We ran HSE06 hybrid DFT on Cl6GaIn2Np (R3) and found that its calculated minimum direct band gap is 3.28 eV. We ran HSE06 hybrid DFT on Cu2LaO2S2Y (P4mm) and found that its calculated minimum direct band gap is 2.66 eV and its calculated band-gap energy (incl. SOC) is 2.65 eV.